Simulation summary

At the TASK on r²SCAN geometries level, GaN (P63mc) with As on 6.25% of the N sites (2.7×10²¹ cm⁻³) (periodic array of neutral dopants, at the undoped r2SCAN lattice, no spin-orbit coupling) (remark: not checked against measurements; the valence band edge is ill-defined) shows a doping-induced shift of the lowest VBM-derived level of -0.233 eV, a share of the valence-band-edge spectral weight in the lowest split level of 61 %, a doping-induced shift of the second-lowest VBM-derived level of 1.226 eV and a spectral weight of the second-lowest VBM-derived level of 30 %. At the DFT-r2SCAN level, hexagonal GaN (P63mc) with Bi substituting for 6.25% of the N atoms (2.7×10²¹ cm⁻³) (neutral dopants arranged periodically, fixed undoped r2SCAN cell, without spin-orbit interaction) (remark: not checked against measurements; the doped cell is a semimetal) shows a doping-induced shift of the lowest VBM-derived level of -0.687 eV, a share of the valence-band-edge spectral weight in the lowest split level of 8 %, a doping-induced shift of the second-lowest VBM-derived level of -0.200 eV, a spectral weight of the second-lowest VBM-derived level of 64 %, a doping-induced shift of the third-lowest level into which the valence band edge splits of 2.495 eV and a spectral weight of the third-lowest level into which the valence band edge splits of 15 %. According to TASK on r²SCAN geometries, As-doped β-Ga2O3 (C2/m, 4.17% of Ga sites substituted, 1.6×10²¹ cm⁻³) (r2SCAN cell dimensions of the dopant-free crystal, periodic neutral dopants on 6-coordinate sites with O ligands, local point group m, spin-orbit effects excluded) (remark: not checked against measurements; another form is close in energy, and other methods may prefer it) has a doping-induced shift of the lowest VBM-derived level of -0.072 eV, a share of the valence-band-edge spectral weight in the lowest split level of 12 %, a doping-induced shift of the second-lowest VBM-derived level of -0.029 eV and a spectral weight of the second-lowest VBM-derived level of 81 %. According to LAK on r²SCAN geometries, AlP (F-43m) with Ge on 1.56% of the P sites (3.8×10²⁰ cm⁻³) (periodic array of neutral dopants, at the undoped r2SCAN lattice, site symmetry 3m, no spin-orbit coupling) (remark: not checked against measurements; another form is close in energy, and other methods may prefer it; the valence band edge is ill-defined) has an energy shift on doping of the lowest component of the split valence band maximum in the majority-spin channel of -0.200 eV, a spectral wt. (lowest VB-edge sublevel, maj. spin) of 8 %, a change in energy with doping of the next-to-lowest level split from the top of the valence band, for majority spin of -0.123 eV, a majority-spin spectral weight of the second-lowest level of the split valence band edge of 36 %, a ΔE of the third-lowest VBM-derived level on doping, majority spin of 0.111 eV and a share of spectral weight in the third-lowest sublevel of the split VBM, majority spin of 25 %. At the HSE06 on r²SCAN geometries level, hexagonal ZnO (P63mc) with P substituting for 6.25% of the Zn atoms (2.6×10²¹ cm⁻³) (periodic neutral dopants, r2SCAN lattice of the undoped material, dopant site symmetry m, SOC not included) (remark: not checked against measurements; the valence band edge is ill-defined) shows a doping-induced shift of the lowest VBM-derived level of -0.032 eV, a share of the valence-band-edge spectral weight in the lowest split level of 43 %, a doping-induced shift of the second-lowest VBM-derived level of 0.095 eV and a spectral weight of the second-lowest VBM-derived level of 14 %. At the TASK on r²SCAN geometries level, Ce-doped anatase TiO2 (I41/amd) with 3.12% of the Ti sites substituted (9.1×10²⁰ cm⁻³) (neutral dopants arranged periodically, fixed undoped r2SCAN cell, without spin-orbit interaction) (remark: not checked against measurements) shows a doping-induced shift of the lowest VBM-derived level of -0.152 eV, a share of the valence-band-edge spectral weight in the lowest split level of 11 %, a doping-induced shift of the second-lowest VBM-derived level of 0.019 eV and a spectral weight of the second-lowest VBM-derived level of 79 %. At the DFT-r2SCAN level, hexagonal SiC (4H, P6₃mc) with 1.3×10²¹ O atoms/cm³ occupying 2.78% of the Si positions (neutral dopants in a periodic cell, on a hexagonal site adjacent to 4 C, pure-host r2SCAN lattice, site symmetry m, spin-orbit coupling excluded) (remark: not checked against measurements; another form is close in energy, and other methods may prefer it) shows a dopant-induced shift ΔE of the lowest-lying sublevel of the minority-spin valence-band edge of -0.398 eV, a share of the valence-band-edge spectral weight in its lowest-energy split component (minority spin) of 10 %, an energy of the second-lowest minority-spin VBM-derived level relative to the undoped VBM of -0.119 eV, a minority-spin spectral weight carried by the second-lowest level arising from the splitting of the valence band maximum (VBM) of 7 %, a shift of the third-lowest sublevel of the split valence band maximum upon doping, minority-spin channel of 0.019 eV and a percentage spectral weight of the third-lowest split VBM level, minority spin of 39 %. According to LAK on r²SCAN geometries, InN:Sn (P6₃mc) with [Sn] = 4.5×10²⁰ cm⁻³ (1.39% of In sites) (neutral dopants arranged periodically, fixed undoped r2SCAN cell, without spin-orbit interaction) (remark: not checked against measurements) has a doping-induced shift of the lowest VBM-derived level of -0.277 eV, a share of the valence-band-edge spectral weight in the lowest split level of 7 %, a doping-induced shift of the second-lowest VBM-derived level of -0.004 eV and a spectral weight of the second-lowest VBM-derived level of 92 %.